RhCl(PF3)2(ads) → RhCl(PF3)(ads) + PF3(ads) on Rh(111) by rev-vdW-DF2 (remark: it probably has a faster way to split) => Rh-P distance in the transition state (breaking bond) 3.09 Å, magnitude of the transition state's imaginary frequency (rigid slab) 31 cm-1, net Bader charge on the adsorbate in the transition state -0.25 e, zero-point correction to the forward barrier -0.01 eV